When dicobalt silicide (Co2Si) (space group Pbcm) is calculated with r2SCAN meta-GGA, the calculated band gap is 0.00 eV. Experiment gives Co2Si (Pnma) a band gap of 0 eV (metallic, no gap).
We ran r2SCAN meta-GGA on the Zr-Pt-Cu compound ZrPt2Cu2 (space group C2/m) and found that its shear modulus is 47.8 GPa, its Young's modulus is 132 GPa, its Poisson ratio is 0.38, its density is 13.5 g/cm³, its hydrostatic bulk modulus is 186 GPa and its universal anisotropy index is 5.5.